monoclinic tantalum tungsten molybdenum selenide TaWMo2Se8 (space group Cm, No. 8), +0.75% uniaxial strain along [001]
functional: GFN1-xTB (tight binding)
D(E) averaged from about 0.4 eV below to about 0.4 eV above E_F: 0.304 states/eV per atom
strain energy: 0.450 meV/atom
tension-positive uniaxial stress: 1.055 GPa

monoclinic ruthenium platinum nickel silicide RuPtNi6Si8 (space group Pm, No. 6)
functional: LDA
D(E) averaged from about 0.4 eV below to about 0.4 eV above E_F: 0.308 states/eV per atom

monoclinic Si4GeC2Sn (space group Pm, No. 6), Pm order with 57% unlike pairs
functional: LDA
D(E) averaged from about 0.4 eV below to about 0.4 eV above E_F: 0.166 states/eV per atom

monoclinic WAsI (space group Pm, No. 6), -1.5% biaxial strain in the (001) plane
functional: r2SCAN+rVV10
D(E) averaged from about 0.4 eV below to about 0.4 eV above E_F: 0.459 states/eV per atom

trigonal lithium niobium oxide LiNbO2 (space group P3m1, No. 156), at 4 GPa
functional: rev-vdW-DF2
D(E) averaged from about 0.4 eV below to about 0.4 eV above E_F: 0.268 states/eV per atom

monoclinic hafnium tantalum niobium carbide Hf2TaNbC4 (space group C2/m, No. 12)
functional: r²SCAN
D(E) averaged from about 0.4 eV below to about 0.4 eV above E_F: 0.277 states/eV per atom

orthorhombic magnesium iron oxide MgFeO2 (space group Pmmm, No. 47), +1% biaxial strain in the (001) plane
functional: r²SCAN
remark: doubtful: the run may have ended in a false, metastable or unconverged electronic or spin state
D(E) averaged from about 0.4 eV below to about 0.4 eV above E_F: 0.414 states/eV per atom
maximum local spin moment: 3.541 Bohr magnetons

hexagonal Ta3C2Si (space group P63/mmc, No. 194), -1.5% biaxial strain in the (0001) plane, other dimensions held
functional: GGA-PBE
D(E) averaged from about 0.4 eV below to about 0.4 eV above E_F: 0.428 states/eV per atom

Ta2WMoSe8 (space group Pmm2)
functional: PBE+D3(BJ)
remark: doubtful
D(E) averaged from about 0.4 eV below to about 0.4 eV above E_F: 0.469 states/eV per atom

tetragonal barium iron niobium oxide Ba2FeNbO6 (space group P4/mmm, No. 123), no spin
functional: GGA-PBE
remark: doubtful
D(E) averaged from about 0.4 eV below to about 0.4 eV above E_F: 0.560 states/eV per atom
energy relative to the ferromagnetically initialized state: 989.7 meV per Fe atom

orthorhombic niobium titanium germanide NbTiGe2 (space group Pmmm, No. 47)
functional: GGA-PBEsol
D(E) averaged from about 0.4 eV below to about 0.4 eV above E_F: 0.578 states/eV per atom
maximum zone-centre phonon frequency ω_max of the modelled cell: 319.2 1/cm

Sc2AlGa3Sb6 (space group Cm), at 1.5 GPa
functional: r²SCAN
D(E) averaged from about 0.4 eV below to about 0.4 eV above E_F: 0.414 states/eV per atom

trigonal In4Ga2NSb5 (space group P3m1, No. 156)
functional: GGA-PBEsol
D(E) averaged from about 0.4 eV below to about 0.4 eV above E_F: 0.146 states/eV per atom

orthorhombic rhenium cobalt phosphide ReCoP (space group Pnma, No. 62), +1.12% shear strain between [010] and [100]
functional: GGA-PBE
D(E) averaged from about 0.4 eV below to about 0.4 eV above E_F: 0.814 states/eV per atom
strain energy: 0.430 meV/atom
shear stress σ_s: 1.060 GPa

Ir2AgCuAl12 (space group P3m1), at 20 GPa
functional: GGA-PBEsol
D(E) averaged from about 0.4 eV below to about 0.4 eV above E_F: 0.325 states/eV per atom

orthorhombic niobium tantalum vanadium oxide NbTaV2O8 (space group Pmmm, No. 47)
functional: GGA-PBE
D(E) averaged from about 0.4 eV below to about 0.4 eV above E_F: 0.519 states/eV per atom
spin polarisation near the Fermi level: 69.68 %
maximum local spin moment: 1.584 Bohr magnetons